Calculated properties

| Crystal | Symmetry | Case | Method | Calculated band gap [eV] |
|---|---|---|---|---|
| Ca3CTe | Pm-3m | -0.75% uniaxial strain along [001] | PBE0 | 0.00 |